DFT results

Formula, Symmetry, Method, Remark, Mixing enthalpy with respect to Cm Cd3Hg3Se2Te4 and Cm Cd3Hg3Se2S4 [meV atom⁻¹]
Hg3Cd3Se2Te3S, Cm, HSE06, doubtful: it includes the strain energy of another functional's geometry, 12.25